First-principles data

## SrCaSbF2 (I4mm)
DFT-r2SCAN results
interband ε2 (3 eV): 0.06
interband ε2 (5 eV): 7.3